Relaxed structures from a DFT study of these cases, among others:
- the reaction HF(g) → HF(surface, split or whole) on initially bare monoclinic WO3(001), after adsorbing 0.9 HF per nm²
- the reaction HF(g) → HF(surface, split or whole) on initially bare monoclinic WO3(001), after adsorbing 1.8 HF per nm²
- the removal of one surface atom as WO2F2(g) on initially bare monoclinic WO3(001), after adsorbing 1.8 HF per nm²
- the removal of one surface atom as H2O(g) on initially bare monoclinic WO3(001), after adsorbing 1.8 HF per nm²
- the reaction HF(g) → HF(surface, split or whole) on initially bare monoclinic WO3(001), after adsorbing 2.8 HF per nm²
- the removal of one surface atom as WO2F2(g) on initially bare monoclinic WO3(001), after adsorbing 2.8 HF per nm²
- the removal of one surface atom as H2O(g) on initially bare monoclinic WO3(001), after adsorbing 2.8 HF per nm²
- the reaction HF(g) → HF(surface, split or whole) on initially bare monoclinic WO3(001), after adsorbing 3.7 HF per nm²

They can include metastable forms and reference structures, such as a clean host or a free molecule. Learned potentials proposed many of the starting structures, and made any amorphous part.

The surface at one coverage (FHO96W32), relaxed in r2SCAN+rVV10 with the first 64 atoms held:
130
Lattice="10.4162 0 0 -0.0416 10.4161 0 0 0 35" pbc="T T F"
O 4.424 1.112 2
O 9.318 1.441 2.007
O 9.612 6.32 2
O 4.089 6.649 2.007
W 4.149 1.048 3.661
W 9.277 1.123 3.662
O 8.126 4.812 3.746
O 2.88 4.854 3.699
W 4.048 6.331 3.662
W 9.336 6.256 3.661
O 2.897 10.02 3.746
O 8.067 10.062 3.699
O 2.665 2.281 3.782
O 5.561 5.127 3.781
O 7.852 7.489 3.782
O 0.332 10.335 3.781
O 7.856 2.3 4.171
O 0.109 2.528 4.24
O 5.28 2.561 4.194
O 0.368 5.108 4.168
O 2.628 7.508 4.171
O 5.297 7.737 4.24
O 0.051 7.769 4.194
O 5.555 10.316 4.168
W 1.564 3.659 4.407
W 6.673 3.763 4.408
W 6.751 8.867 4.407
W 1.444 8.971 4.408
O 9.296 0.739 5.964
O 3.805 1.02 5.976
O 4.067 5.947 5.964
O 8.992 6.228 5.976
O 1.916 3.687 6.095
O 6.723 4.072 6.104
O 7.103 8.895 6.095
O 1.494 9.28 6.104
W 4.215 0.994 7.665
W 9.344 1.102 7.664
O 0.459 2.131 7.727
O 5.624 2.179 7.667
O 8.207 2.538 7.728
O 0.05 4.708 7.725
W 9.402 6.202 7.665
W 4.115 6.31 7.664
O 5.646 7.339 7.727
O 0.395 7.387 7.667
O 2.979 7.746 7.728
O 5.237 9.916 7.725
O 3.039 2.491 8.233
O 5.211 4.751 8.222
O 2.626 5.152 8.223
O 8.226 7.699 8.233
O -0.018 9.959 8.222
O 7.813 10.36 8.223
W 1.601 3.622 8.293
W 6.707 3.693 8.293
O 7.883 5.107 8.284
W 6.788 8.83 8.293
W 1.478 8.902 8.293
O 2.654 10.315 8.284
O 4.554 1.029 9.857
O 9.432 1.367 9.868
O 9.741 6.237 9.857
O 4.203 6.575 9.868
O 6.732 3.242 9.973
O 1.203 3.583 9.987
O 1.506 8.456 9.979
O 6.39 8.788 9.987
W 9.463 0.91 11.547
W 4.155 0.974 11.549
O 3.066 4.714 11.543
W 4.241 6.115 11.546
O 8.251 9.92 11.541
O 2.727 2.123 11.614
O 8.324 4.657 11.583
O 5.751 5.08 11.6
W 9.34 6.173 11.558
O 7.924 7.337 11.634
O 3.098 9.87 11.586
O 0.516 10.286 11.612
O 7.969 2.081 12.111
O 5.292 2.487 12.138
O 0.496 5.118 12.116
O 2.746 7.293 12.118
O 5.679 10.332 12.098
O 0.135 2.434 12.186
W 6.817 3.502 12.174
W 1.544 3.605 12.176
O 5.325 7.641 12.184
O 0.078 7.692 12.15
W 1.594 8.711 12.164
W 6.727 8.821 12.177
O 9.434 0.532 13.71
O 4.247 5.716 13.712
O 9.012 6.059 13.749
O 3.843 0.879 13.754
O 1.984 3.576 13.858
O 6.886 3.897 13.866
O 7.121 8.837 13.869
O 1.694 9.137 13.862
O 0.446 7.326 15.294
W 9.486 0.859 15.404
W 4.226 0.961 15.437
W 4.282 6.054 15.405
W 9.445 6.181 15.426
O 5.64 2.089 15.537
O 0.469 2.032 15.645
O 8.299 2.303 15.603
O 0.196 4.684 15.585
O 5.66 7.254 15.645
O 3.083 7.505 15.562
O 5.342 9.912 15.733
O 5.392 4.687 16.048
O 8.28 7.548 15.968
W 1.67 8.714 16.036
O 0.151 9.877 15.985
O 3.075 2.279 16.077
O 2.842 4.992 16.101
O 8.016 10.22 16.125
W 6.928 3.534 16.157
W 1.613 3.565 16.161
O 8.099 4.951 16.167
W 6.82 8.764 16.183
O 2.842 10.12 16.212
O 1.421 8.131 17.643
F 10.071 6.38 17.657
O 6.859 3.135 17.796
O 1.307 3.523 17.817
H 0.361 7.057 17.787
O 6.578 8.65 17.847

The surface at one coverage (F2H2O96W32), relaxed in r2SCAN+rVV10 with the first 64 atoms held:
132
Lattice="10.4162 0 0 -0.0416 10.4161 0 0 0 35" pbc="T T F"
O 4.424 1.112 2
O 9.318 1.441 2.007
O 9.612 6.32 2
O 4.089 6.649 2.007
W 4.149 1.048 3.661
W 9.277 1.123 3.662
O 8.126 4.812 3.746
O 2.88 4.854 3.699
W 4.048 6.331 3.662
W 9.336 6.256 3.661
O 2.897 10.02 3.746
O 8.067 10.062 3.699
O 2.665 2.281 3.782
O 5.561 5.127 3.781
O 7.852 7.489 3.782
O 0.332 10.335 3.781
O 7.856 2.3 4.171
O 0.109 2.528 4.24
O 5.28 2.561 4.194
O 0.368 5.108 4.168
O 2.628 7.508 4.171
O 5.297 7.737 4.24
O 0.051 7.769 4.194
O 5.555 10.316 4.168
W 1.564 3.659 4.407
W 6.673 3.763 4.408
W 6.751 8.867 4.407
W 1.444 8.971 4.408
O 9.296 0.739 5.964
O 3.805 1.02 5.976
O 4.067 5.947 5.964
O 8.992 6.228 5.976
O 1.916 3.687 6.095
O 6.723 4.072 6.104
O 7.103 8.895 6.095
O 1.494 9.28 6.104
W 4.215 0.994 7.665
W 9.344 1.102 7.664
O 0.459 2.131 7.727
O 5.624 2.179 7.667
O 8.207 2.538 7.728
O 0.05 4.708 7.725
W 9.402 6.202 7.665
W 4.115 6.31 7.664
O 5.646 7.339 7.727
O 0.395 7.387 7.667
O 2.979 7.746 7.728
O 5.237 9.916 7.725
O 3.039 2.491 8.233
O 5.211 4.751 8.222
O 2.626 5.152 8.223
O 8.226 7.699 8.233
O -0.018 9.959 8.222
O 7.813 10.36 8.223
W 1.601 3.622 8.293
W 6.707 3.693 8.293
O 7.883 5.107 8.284
W 6.788 8.83 8.293
W 1.478 8.902 8.293
O 2.654 10.315 8.284
O 4.554 1.029 9.857
O 9.432 1.367 9.868
O 9.741 6.237 9.857
O 4.203 6.575 9.868
O 6.734 3.243 9.97
O 1.18 3.581 9.981
O 1.512 8.45 9.971
O 6.391 8.793 9.999
W 9.466 0.91 11.546
W 4.124 0.992 11.54
O 2.684 2.098 11.541
O 3.07 4.687 11.485
O 8.268 9.905 11.524
O 8.325 4.656 11.608
O 5.747 5.088 11.615
W 4.213 6.092 11.553
W 9.338 6.181 11.579
O 7.909 7.332 11.611
O 3.115 9.854 11.569
O 0.523 10.303 11.578
O 7.951 2.064 12.083
O 5.269 2.492 12.091
O 0.52 5.119 12.111
O 2.743 7.29 12.122
O 0.076 7.708 12.104
W 1.593 8.721 12.144
W 6.711 8.826 12.096
O 5.699 10.331 12.082
O 0.119 2.44 12.203
W 6.81 3.494 12.155
W 1.533 3.6 12.15
O 5.335 7.663 12.174
O 9.421 0.535 13.718
O 3.837 0.914 13.685
O 4.202 5.744 13.696
O 9.112 6.108 13.736
O 2.084 3.538 13.797
O 7.17 8.849 13.845
O 1.626 9.2 13.818
O 6.854 3.816 13.855
O 0.482 7.309 15.344
W 4.221 0.833 15.372
W 9.545 0.929 15.4
O 0.239 4.533 15.36
W 4.248 6.162 15.396
O 5.75 7.224 15.417
O 3.096 7.609 15.368
O 0.6 1.974 15.501
W 9.53 5.943 15.473
O 5.333 9.835 15.506
O 5.681 1.999 15.6
O 8.368 2.295 15.692
W 6.976 8.717 15.802
O 8.314 7.572 15.887
O 5.345 4.668 15.991
O 8.029 4.913 15.966
O 2.78 5.055 16.026
W 1.569 8.67 16.014
O 3.199 2.325 16.082
W 1.77 3.508 16.092
W 6.784 3.502 16.135
O 0.1 9.888 16.121
O 2.804 10.192 16.061
O 7.965 10.21 16.061
F 9.865 6.129 17.34
O 4.25 6.663 17.631
O 1.752 8.185 17.635
F 6.401 8.559 17.584
O 1.31 3.478 17.715
O 6.809 3.235 17.802
H 3.4 7.038 17.923
H 4.939 7.297 17.885

The surface at one coverage (F2H2O96W32), relaxed in r2SCAN+rVV10 with the first 64 atoms held:
132
Lattice="10.4162 0 0 -0.0416 10.4161 0 0 0 35" pbc="T T F"
O 4.424 1.112 2
O 9.318 1.441 2.007
O 9.612 6.32 2
O 4.089 6.649 2.007
W 4.149 1.048 3.661
W 9.277 1.123 3.662
O 8.126 4.812 3.746
O 2.88 4.854 3.699
W 4.048 6.331 3.662
W 9.336 6.256 3.661
O 2.897 10.02 3.746
O 8.067 10.062 3.699
O 2.665 2.281 3.782
O 5.561 5.127 3.781
O 7.852 7.489 3.782
O 0.332 10.335 3.781
O 7.856 2.3 4.171
O 0.109 2.528 4.24
O 5.28 2.561 4.194
O 0.368 5.108 4.168
O 2.628 7.508 4.171
O 5.297 7.737 4.24
O 0.051 7.769 4.194
O 5.555 10.316 4.168
W 1.564 3.659 4.407
W 6.673 3.763 4.408
W 6.751 8.867 4.407
W 1.444 8.971 4.408
O 9.296 0.739 5.964
O 3.805 1.02 5.976
O 4.067 5.947 5.964
O 8.992 6.228 5.976
O 1.916 3.687 6.095
O 6.723 4.072 6.104
O 7.103 8.895 6.095
O 1.494 9.28 6.104
W 4.215 0.994 7.665
W 9.344 1.102 7.664
O 0.459 2.131 7.727
O 5.624 2.179 7.667
O 8.207 2.538 7.728
O 0.05 4.708 7.725
W 9.402 6.202 7.665
W 4.115 6.31 7.664
O 5.646 7.339 7.727
O 0.395 7.387 7.667
O 2.979 7.746 7.728
O 5.237 9.916 7.725
O 3.039 2.491 8.233
O 5.211 4.751 8.222
O 2.626 5.152 8.223
O 8.226 7.699 8.233
O -0.018 9.959 8.222
O 7.813 10.36 8.223
W 1.601 3.622 8.293
W 6.707 3.693 8.293
O 7.883 5.107 8.284
W 6.788 8.83 8.293
W 1.478 8.902 8.293
O 2.654 10.315 8.284
O 4.554 1.029 9.857
O 9.432 1.367 9.868
O 9.741 6.237 9.857
O 4.203 6.575 9.868
O 6.734 3.24 9.971
O 1.188 3.597 9.995
O 1.508 8.445 9.971
O 6.367 8.8 9.98
W 9.45 0.881 11.536
W 4.14 0.987 11.544
O 3.061 4.71 11.541
O 8.251 9.894 11.474
O 2.705 2.125 11.555
O 8.331 4.65 11.584
O 5.752 5.086 11.62
W 4.242 6.117 11.577
W 9.302 6.201 11.554
O 7.885 7.328 11.579
O 3.101 9.875 11.583
O 0.519 10.29 11.557
O 7.957 2.05 12.089
O 5.279 2.504 12.118
W 1.514 3.61 12.088
O 0.494 5.108 12.123
O 2.731 7.302 12.113
O 0.057 7.696 12.121
W 1.583 8.713 12.141
O 5.679 10.359 12.105
O 0.125 2.442 12.154
W 6.825 3.49 12.16
O 5.321 7.669 12.185
W 6.71 8.848 12.155
O 9.449 0.471 13.667
O 3.814 0.947 13.725
O 4.24 5.8 13.733
O 8.989 6.137 13.722
O 1.987 3.503 13.82
O 7.199 8.892 13.818
O 1.634 9.192 13.818
O 6.931 3.845 13.853
O 0.485 7.28 15.3
W 9.568 0.787 15.367
W 4.184 0.977 15.413
O 0.15 4.613 15.399
W 9.39 6.25 15.42
O 5.842 7.279 15.404
O 3.151 7.63 15.366
O 0.521 1.98 15.516
W 4.46 6.113 15.484
O 5.663 2.035 15.583
O 8.371 2.288 15.624
O 5.306 9.892 15.627
W 1.636 3.639 15.772
O 5.441 4.617 15.911
O 2.749 5.011 15.856
O 3.083 2.363 16.018
O 8.334 7.628 15.964
W 1.776 8.643 15.983
O 0.132 9.824 15.987
W 6.994 3.464 16.125
O 8.102 4.961 16.102
W 6.801 8.85 16.117
O 7.996 10.27 16.121
O 2.818 10.199 16.163
F 4.22 6.455 17.342
F 1.207 3.585 17.592
O 10.058 6.164 17.591
O 1.612 8.097 17.594
O 6.912 3.156 17.784
H 0.376 6.782 17.805
O 6.496 8.66 17.763
H 10.296 5.3 17.953

The surface at one coverage (F2H2O96W32), relaxed in r2SCAN+rVV10 with the first 64 atoms held:
132
Lattice="10.4162 0 0 -0.0416 10.4161 0 0 0 35" pbc="T T F"
O 4.424 1.112 2
O 9.318 1.441 2.007
O 9.612 6.32 2
O 4.089 6.649 2.007
W 4.149 1.048 3.661
W 9.277 1.123 3.662
O 8.126 4.812 3.746
O 2.88 4.854 3.699
W 4.048 6.331 3.662
W 9.336 6.256 3.661
O 2.897 10.02 3.746
O 8.067 10.062 3.699
O 2.665 2.281 3.782
O 5.561 5.127 3.781
O 7.852 7.489 3.782
O 0.332 10.335 3.781
O 7.856 2.3 4.171
O 0.109 2.528 4.24
O 5.28 2.561 4.194
O 0.368 5.108 4.168
O 2.628 7.508 4.171
O 5.297 7.737 4.24
O 0.051 7.769 4.194
O 5.555 10.316 4.168
W 1.564 3.659 4.407
W 6.673 3.763 4.408
W 6.751 8.867 4.407
W 1.444 8.971 4.408
O 9.296 0.739 5.964
O 3.805 1.02 5.976
O 4.067 5.947 5.964
O 8.992 6.228 5.976
O 1.916 3.687 6.095
O 6.723 4.072 6.104
O 7.103 8.895 6.095
O 1.494 9.28 6.104
W 4.215 0.994 7.665
W 9.344 1.102 7.664
O 0.459 2.131 7.727
O 5.624 2.179 7.667
O 8.207 2.538 7.728
O 0.05 4.708 7.725
W 9.402 6.202 7.665
W 4.115 6.31 7.664
O 5.646 7.339 7.727
O 0.395 7.387 7.667
O 2.979 7.746 7.728
O 5.237 9.916 7.725
O 3.039 2.491 8.233
O 5.211 4.751 8.222
O 2.626 5.152 8.223
O 8.226 7.699 8.233
O -0.018 9.959 8.222
O 7.813 10.36 8.223
W 1.601 3.622 8.293
W 6.707 3.693 8.293
O 7.883 5.107 8.284
W 6.788 8.83 8.293
W 1.478 8.902 8.293
O 2.654 10.315 8.284
O 4.554 1.029 9.857
O 9.432 1.367 9.868
O 9.741 6.237 9.857
O 4.203 6.575 9.868
O 6.739 3.241 9.972
O 1.187 3.58 9.983
O 1.512 8.447 9.969
O 6.386 8.791 9.996
W 4.125 0.984 11.539
O 3.08 4.678 11.483
W 4.213 6.092 11.54
O 8.255 9.913 11.522
W 9.467 0.9 11.557
O 2.687 2.093 11.552
O 8.326 4.665 11.611
O 5.747 5.092 11.588
W 9.34 6.188 11.579
O 7.91 7.339 11.603
O 3.117 9.844 11.557
O 0.527 10.299 11.593
O 7.96 2.085 12.115
O 5.273 2.487 12.082
W 6.806 3.5 12.14
O 0.527 5.12 12.103
O 2.74 7.268 12.105
O 0.079 7.714 12.113
W 6.707 8.818 12.108
O 5.693 10.326 12.087
O 0.131 2.442 12.209
W 1.537 3.603 12.152
O 5.325 7.654 12.173
W 1.606 8.714 12.154
O 9.437 0.512 13.705
O 3.828 0.897 13.68
O 4.195 5.729 13.703
O 9.128 6.136 13.729
O 2.101 3.575 13.804
O 6.774 3.896 13.833
O 7.14 8.816 13.85
O 1.711 9.147 13.832
W 4.263 0.851 15.356
W 9.541 0.989 15.388
O 0.613 2.008 15.37
O 8.309 2.363 15.354
O 0.262 4.566 15.354
W 4.282 6.115 15.389
O 0.549 7.298 15.362
O 5.661 2.028 15.524
W 9.614 6.031 15.452
O 5.75 7.189 15.511
O 5.334 9.82 15.5
O 3.144 7.528 15.628
W 6.987 8.742 15.846
O 8.033 4.957 15.923
O 8.344 7.614 15.875
W 6.873 3.55 16.033
O 0.123 9.888 15.998
O 7.939 10.255 16.013
O 3.174 2.295 16.066
W 1.772 3.503 16.054
O 5.347 4.667 16.101
O 2.827 5.01 16.125
W 1.602 8.747 16.105
O 2.849 10.176 16.125
F 9.807 6.109 17.347
O 9.503 1.495 17.602
F 6.481 8.634 17.616
O 7.079 3.062 17.658
O 1.2 3.353 17.654
O 1.558 8.347 17.741
H 8.675 1.937 17.872
H 10.227 2.095 17.87

The surface at one coverage (F3H3O96W32), relaxed in r2SCAN+rVV10 with the first 64 atoms held:
134
Lattice="10.4162 0 0 -0.0416 10.4161 0 0 0 35" pbc="T T F"
O 4.424 1.112 2
O 9.318 1.441 2.007
O 9.612 6.32 2
O 4.089 6.649 2.007
W 4.149 1.048 3.661
W 9.277 1.123 3.662
O 8.126 4.812 3.746
O 2.88 4.854 3.699
W 4.048 6.331 3.662
W 9.336 6.256 3.661
O 2.897 10.02 3.746
O 8.067 10.062 3.699
O 2.665 2.281 3.782
O 5.561 5.127 3.781
O 7.852 7.489 3.782
O 0.332 10.335 3.781
O 7.856 2.3 4.171
O 0.109 2.528 4.24
O 5.28 2.561 4.194
O 0.368 5.108 4.168
O 2.628 7.508 4.171
O 5.297 7.737 4.24
O 0.051 7.769 4.194
O 5.555 10.316 4.168
W 1.564 3.659 4.407
W 6.673 3.763 4.408
W 6.751 8.867 4.407
W 1.444 8.971 4.408
O 9.296 0.739 5.964
O 3.805 1.02 5.976
O 4.067 5.947 5.964
O 8.992 6.228 5.976
O 1.916 3.687 6.095
O 6.723 4.072 6.104
O 7.103 8.895 6.095
O 1.494 9.28 6.104
W 4.215 0.994 7.665
W 9.344 1.102 7.664
O 0.459 2.131 7.727
O 5.624 2.179 7.667
O 8.207 2.538 7.728
O 0.05 4.708 7.725
W 9.402 6.202 7.665
W 4.115 6.31 7.664
O 5.646 7.339 7.727
O 0.395 7.387 7.667
O 2.979 7.746 7.728
O 5.237 9.916 7.725
O 3.039 2.491 8.233
O 5.211 4.751 8.222
O 2.626 5.152 8.223
O 8.226 7.699 8.233
O -0.018 9.959 8.222
O 7.813 10.36 8.223
W 1.601 3.622 8.293
W 6.707 3.693 8.293
O 7.883 5.107 8.284
W 6.788 8.83 8.293
W 1.478 8.902 8.293
O 2.654 10.315 8.284
O 4.554 1.029 9.857
O 9.432 1.367 9.868
O 9.741 6.237 9.857
O 4.203 6.575 9.868
O 6.749 3.231 9.975
O 1.185 3.581 9.987
O 1.52 8.432 9.968
O 6.369 8.792 9.98
W 9.477 0.866 11.533
O 3.075 4.691 11.489
O 7.882 7.308 11.537
O 8.269 9.892 11.475
O 0.537 10.288 11.53
W 4.136 0.966 11.572
O 2.708 2.1 11.553
O 8.345 4.631 11.571
O 5.772 5.085 11.562
W 4.245 6.09 11.55
W 9.312 6.193 11.563
O 3.116 9.841 11.578
O 7.956 2.061 12.105
O 5.301 2.514 12.079
W 6.834 3.482 12.096
W 1.528 3.599 12.105
O 0.517 5.104 12.103
O 2.736 7.275 12.137
O 0.06 7.7 12.084
W 1.597 8.694 12.126
W 6.721 8.814 12.137
O 5.712 10.331 12.102
O 0.135 2.431 12.175
O 5.323 7.646 12.19
O 9.446 0.485 13.666
O 3.919 0.939 13.714
O 4.241 5.703 13.665
O 9.05 6.145 13.69
O 2.058 3.533 13.797
O 6.877 3.914 13.826
O 7.281 8.783 13.789
O 1.572 9.197 13.794
O 0.198 4.556 15.174
O 3.126 7.652 15.239
W 9.488 0.918 15.345
O 5.759 2.093 15.293
W 4.25 6.262 15.329
O 5.81 7.187 15.35
O 0.534 7.292 15.296
O 5.433 9.769 15.318
W 4.408 0.795 15.44
W 9.601 6.061 15.383
O 0.565 1.95 15.49
O 8.359 2.318 15.497
W 1.785 3.536 15.837
W 6.787 3.613 15.824
O 8.025 4.919 15.918
O 2.764 5.079 15.892
O 2.801 10.187 15.936
O 3.128 2.392 15.971
O 5.344 4.657 15.982
O 8.391 7.516 15.994
W 6.99 8.674 16.009
W 1.597 8.799 15.977
O 0.101 9.872 16.125
O 8.01 10.223 16.081
F 4.716 0.905 17.318
F 9.995 5.831 17.311
O 1.117 3.7 17.539
O 4.245 6.716 17.53
F 6.871 3.079 17.579
O 1.841 8.198 17.559
O 6.395 8.522 17.604
H 0.497 4.455 17.715
H 3.411 7.14 17.816
H 4.971 7.322 17.792

The surface at one coverage (F3H3O96W32), relaxed in r2SCAN+rVV10 with the first 64 atoms held:
134
Lattice="10.4162 0 0 -0.0416 10.4161 0 0 0 35" pbc="T T F"
O 4.424 1.112 2
O 9.318 1.441 2.007
O 9.612 6.32 2
O 4.089 6.649 2.007
W 4.149 1.048 3.661
W 9.277 1.123 3.662
O 8.126 4.812 3.746
O 2.88 4.854 3.699
W 4.048 6.331 3.662
W 9.336 6.256 3.661
O 2.897 10.02 3.746
O 8.067 10.062 3.699
O 2.665 2.281 3.782
O 5.561 5.127 3.781
O 7.852 7.489 3.782
O 0.332 10.335 3.781
O 7.856 2.3 4.171
O 0.109 2.528 4.24
O 5.28 2.561 4.194
O 0.368 5.108 4.168
O 2.628 7.508 4.171
O 5.297 7.737 4.24
O 0.051 7.769 4.194
O 5.555 10.316 4.168
W 1.564 3.659 4.407
W 6.673 3.763 4.408
W 6.751 8.867 4.407
W 1.444 8.971 4.408
O 9.296 0.739 5.964
O 3.805 1.02 5.976
O 4.067 5.947 5.964
O 8.992 6.228 5.976
O 1.916 3.687 6.095
O 6.723 4.072 6.104
O 7.103 8.895 6.095
O 1.494 9.28 6.104
W 4.215 0.994 7.665
W 9.344 1.102 7.664
O 0.459 2.131 7.727
O 5.624 2.179 7.667
O 8.207 2.538 7.728
O 0.05 4.708 7.725
W 9.402 6.202 7.665
W 4.115 6.31 7.664
O 5.646 7.339 7.727
O 0.395 7.387 7.667
O 2.979 7.746 7.728
O 5.237 9.916 7.725
O 3.039 2.491 8.233
O 5.211 4.751 8.222
O 2.626 5.152 8.223
O 8.226 7.699 8.233
O -0.018 9.959 8.222
O 7.813 10.36 8.223
W 1.601 3.622 8.293
W 6.707 3.693 8.293
O 7.883 5.107 8.284
W 6.788 8.83 8.293
W 1.478 8.902 8.293
O 2.654 10.315 8.284
O 4.554 1.029 9.857
O 9.432 1.367 9.868
O 9.741 6.237 9.857
O 4.203 6.575 9.868
O 6.742 3.234 9.975
O 1.181 3.588 9.979
O 1.515 8.432 9.967
O 6.379 8.801 9.992
W 4.104 0.977 11.533
O 2.678 2.093 11.527
O 3.081 4.685 11.48
W 4.229 6.09 11.549
O 3.118 9.833 11.533
O 8.261 9.916 11.527
O 0.541 10.298 11.537
W 9.495 0.894 11.566
O 8.327 4.652 11.59
O 5.761 5.096 11.555
W 9.326 6.187 11.575
O 7.901 7.335 11.582
O 7.944 2.086 12.121
O 5.268 2.504 12.073
W 6.805 3.486 12.103
W 1.537 3.616 12.14
O 0.524 5.13 12.106
O 2.733 7.271 12.135
O 0.067 7.722 12.102
O 5.316 7.669 12.144
W 1.6 8.703 12.133
W 6.702 8.834 12.081
O 5.692 10.341 12.079
O 0.125 2.452 12.188
O 3.819 0.903 13.645
O 9.502 0.54 13.71
O 4.262 5.741 13.695
O 9.113 6.127 13.709
O 2.115 3.559 13.777
O 6.779 3.938 13.817
O 7.132 8.803 13.816
O 1.654 9.226 13.795
O 8.365 2.451 15.194
W 4.307 0.896 15.31
O 0.282 4.576 15.35
O 0.59 7.314 15.263
O 3.144 7.659 15.296
W 9.522 1.073 15.413
O 0.668 2.016 15.428
O 5.715 2.048 15.357
W 9.691 6.071 15.409
W 4.218 6.231 15.381
O 5.792 7.198 15.464
O 5.313 9.838 15.516
W 6.866 3.657 15.841
O 8.395 7.651 15.847
W 7.003 8.727 15.791
O 8.035 5.007 15.879
O 7.9 10.271 15.877
O 2.824 5.066 15.991
W 1.605 8.848 15.993
O 0.106 9.874 16.042
O 3.26 2.337 16.09
W 1.804 3.494 16.064
O 5.385 4.645 16.063
O 2.826 10.251 16.061
F 9.293 1.423 17.345
F 9.81 6.14 17.305
O 7.162 2.945 17.503
O 4.214 6.71 17.615
O 1.776 8.236 17.579
F 6.479 8.607 17.588
H 7.945 2.361 17.684
O 1.339 3.493 17.684
H 3.365 7.112 17.885
H 4.914 7.327 17.877

The surface at one coverage (F4H4O96W32), relaxed in r2SCAN+rVV10 with the first 64 atoms held:
136
Lattice="10.4162 0 0 -0.0416 10.4161 0 0 0 35" pbc="T T F"
O 4.424 1.112 2
O 9.318 1.441 2.007
O 9.612 6.32 2
O 4.089 6.649 2.007
W 4.149 1.048 3.661
W 9.277 1.123 3.662
O 8.126 4.812 3.746
O 2.88 4.854 3.699
W 4.048 6.331 3.662
W 9.336 6.256 3.661
O 2.897 10.02 3.746
O 8.067 10.062 3.699
O 2.665 2.281 3.782
O 5.561 5.127 3.781
O 7.852 7.489 3.782
O 0.332 10.335 3.781
O 7.856 2.3 4.171
O 0.109 2.528 4.24
O 5.28 2.561 4.194
O 0.368 5.108 4.168
O 2.628 7.508 4.171
O 5.297 7.737 4.24
O 0.051 7.769 4.194
O 5.555 10.316 4.168
W 1.564 3.659 4.407
W 6.673 3.763 4.408
W 6.751 8.867 4.407
W 1.444 8.971 4.408
O 9.296 0.739 5.964
O 3.805 1.02 5.976
O 4.067 5.947 5.964
O 8.992 6.228 5.976
O 1.916 3.687 6.095
O 6.723 4.072 6.104
O 7.103 8.895 6.095
O 1.494 9.28 6.104
W 4.215 0.994 7.665
W 9.344 1.102 7.664
O 0.459 2.131 7.727
O 5.624 2.179 7.667
O 8.207 2.538 7.728
O 0.05 4.708 7.725
W 9.402 6.202 7.665
W 4.115 6.31 7.664
O 5.646 7.339 7.727
O 0.395 7.387 7.667
O 2.979 7.746 7.728
O 5.237 9.916 7.725
O 3.039 2.491 8.233
O 5.211 4.751 8.222
O 2.626 5.152 8.223
O 8.226 7.699 8.233
O -0.018 9.959 8.222
O 7.813 10.36 8.223
W 1.601 3.622 8.293
W 6.707 3.693 8.293
O 7.883 5.107 8.284
W 6.788 8.83 8.293
W 1.478 8.902 8.293
O 2.654 10.315 8.284
O 4.554 1.029 9.857
O 9.432 1.367 9.868
O 9.741 6.237 9.857
O 4.203 6.575 9.868
O 6.735 3.217 9.975
O 1.175 3.602 9.976
O 1.506 8.425 9.975
O 6.363 8.81 9.976
W 4.1 0.965 11.549
O 2.691 2.101 11.524
O 8.338 4.621 11.543
O 3.074 4.7 11.484
O 5.782 5.088 11.513
W 9.287 6.173 11.549
O 7.878 7.309 11.524
O 3.109 9.829 11.543
O 8.262 9.908 11.484
O 0.553 10.296 11.513
W 9.494 0.878 11.567
W 4.266 6.087 11.567
O 7.923 2.074 12.104
O 0.119 2.466 12.137
O 5.268 2.521 12.1
W 6.802 3.471 12.065
W 1.521 3.634 12.11
O 0.498 5.146 12.119
O 2.695 7.282 12.104
O 0.039 7.729 12.101
O 5.306 7.675 12.137
W 1.573 8.68 12.065
W 6.709 8.842 12.111
O 5.686 10.354 12.119
O 9.473 0.579 13.653
O 3.809 0.932 13.683
O 4.245 5.787 13.654
O 8.996 6.14 13.683
O 2.059 3.536 13.761
O 6.85 4.014 13.786
O 7.246 8.744 13.761
O 1.621 9.222 13.786
O 5.775 2.054 15.224
O 8.342 2.49 15.235
O 0.546 7.262 15.223
O 3.113 7.699 15.235
W 4.4 0.892 15.341
O 0.14 4.582 15.298
W 9.588 6.1 15.341
O 5.327 9.79 15.298
W 9.289 0.964 15.412
O 0.614 1.951 15.368
W 4.06 6.173 15.412
O 5.801 7.159 15.368
W 6.837 3.694 15.724
W 1.608 8.902 15.724
O 2.684 5.037 15.773
O 7.871 10.245 15.773
W 1.677 3.328 15.923
O 5.326 4.596 15.867
W 6.864 8.536 15.923
O 0.097 9.803 15.867
O 3.237 2.351 16.04
O 8.011 5.004 16.032
O 8.424 7.559 16.04
O 2.782 10.212 16.032
F 9.495 1.262 17.282
F 4.266 6.47 17.282
F 6.824 2.955 17.443
F 1.595 8.163 17.443
O 4.948 0.764 17.535
O 10.136 5.972 17.535
O 1.202 3.566 17.551
O 6.39 8.774 17.551
H 0.199 5.142 17.749
H 5.386 10.351 17.749
H 5.503 1.495 17.848
H 0.274 6.703 17.848
